With PBEsol, we obtain for ZrYB₄ [P6/mmm] (1 + 1 superlattice) an elastic constant C33 of 393.4 GPa, an elastic constant C44 of 213.0 GPa, a Drude plasma energy ħω_p averaged over directions of 5.234 eV, a bare in-plane plasma frequency ωp,ab of 5.452 eV, a c-axis Drude plasma frequency of 4.769 eV and an orientationally averaged ρλ figure of merit of 12.66 10⁻¹⁶ Ω m².
With PBEsol, we obtain for WTi₂ [I4/mmm] a density of electronic states g(E) within roughly 0.2 eV on either side of the Fermi level of 1.690 states/eV per atom and an average electron speed at the Fermi level of 2.726 10⁵ m/s.
Calculations on W₃Ta [Cmcm] with HSE06 yield a ΔEf of -0.1 eV per atom.
With PBEsol, we obtain for Pb₂AsI [R3m] a lowest zone-center optical phonon frequency (negative if imaginary) of 51.75 cm⁻¹.
With PBEsol, we obtain for K2TeBr4I2 [I4/m] a hole eff. mass (directional harmonic avg.) of 1.037 m_0, a VRH shear modulus G of 5.31 GPa, a polycrystalline Young's modulus (Hill) of 13.78 GPa, an elastic constant C11 of 16.63 GPa and an elastic constant C12 of 5.09 GPa.
Calculations on delta′-NbN [P63/mmc] with revTPSS yield a density of electronic states g(E) within roughly 0.2 eV on either side of the Fermi level of 0.208 states/eV per atom and an average electron speed at the Fermi level of 4.357 10⁵ m/s.
Calculations on Ga2B2As2PSb [P2] with r2SCAN yield a mean distance d_avg of the 4 nearest atoms from the B site of 2.184 angstrom.
Calculations on LaInF6 [Fm-3m] (+1% biaxial strain in the (001) plane) with PBEsol yield an E_strain of 2.598 meV per atom and a direction-averaged in-plane stress σip (positive for tension) of 1.916 GPa.